{"formula": "SnPb3S4", "sg": "Pm-3m", "xc": "PET-MAD-S 1.6 (machine-learned potential)", "energy of formation [eV per atom]": -0.63}
{"formula": "Ga4Ti3", "sg": "Immm", "case": "+2% uniaxial strain along [100]", "xc": "PBEsol", "calculated band gap [eV]": 0.00}
{"formula": "C3H6N6O5", "sg": "P21/c", "case": "at 1.5 GPa", "xc": "r2SCAN+D3(BJ)", "calculated smallest direct gap [eV]": 2.183}
{"formula": "MgHg2ZnSe4", "sg": "Aem2", "xc": "HSE06", "calculated band gap [eV]": 1.30}
{"formula": "WV2SnS8", "sg": "P2/m", "xc": "BEEF-vdW", "remark": "doubtful: it relaxed to a cell whose proportions differ from the given one's by over 8%", "energy of formation [eV per atom]": -0.61}
{"formula": "CuAgPdO4", "sg": "Imma", "xc": "r2SCAN", "lattice constant a [Å]": 5.607, "lattice constant b [Å]": 6.176, "lattice constant c [Å]": 9.570, "density [g/cm³]": 6.851, "mean distance to the nearest neighbour [Å]": 1.992, "shortest distance from Cu to its first shell of neighbours [Å]": 1.913}
{"formula": "C6H2Cl2O4", "sg": "P21/c", "xc": "rVV10", "mean electron mass [electron masses]": 3.19}
{"formula": "AgLaF4", "sg": "P4/mmm", "xc": "HSE06", "remark": "doubtful", "hole mass (harmonic mean over directions) [m_e]": 7.979}
{"formula": "SnSiAs2", "sg": "I-42d", "xc": "LAK", "remark": "doubtful: it relaxed to a cell whose proportions differ from the given one's by over 8%", "calculated band gap [eV]": 0.00}
{"formula": "BVO", "sg": "Cmcm", "xc": "PBEsol", "energy of formation [eV per atom]": -2.00}
{"formula": "BaCdTiSe4", "sg": "P21/m", "case": "+1% biaxial strain in the (100) plane", "xc": "MACE-MPA-0 (machine-learned potential)", "remark": "doubtful: it relaxed to a cell whose proportions differ from the given one's by over 8%", "energy relative to the unstrained cell [meV/atom]": 0.373, "mean in-plane stress, positive in tension [GPa]": 0.178}
{"formula": "PdCo2Mn", "sg": "P3m1", "xc": "PBEsol", "remark": "without LO-TO splitting", "top optical phonon [cm⁻¹]": 276}